Calculations on a (010) slab of cesium hafnium oxide Cs$_2$Hf$_6$O$_{13}$ (#12) with r²SCAN yield a specific surface energy of 0.9 J/m^2. With r²SCAN, we obtain for a (11$\bar{2}$6) slab of Si$_5$C$_2$N$_4$ (#185) (remark: may be polar) a specific surface energy of 3.3 J/m^2.